DFT results

Compound	Space group	System	Method	Result
SnIn<sub>2</sub>GeP<sub>4</sub>	Fmm2	-	rMS-RPBEl	near-Fermi-level density of states (DOS, window half-width ≈ 0.2 eV) 0.101 states/eV per atom
In<sub>2</sub>Ga<sub>4</sub>Te<sub>5</sub>Se	Cm	+3% biaxial strain in the (010) plane	OFR2	calculated band gap 1.07 eV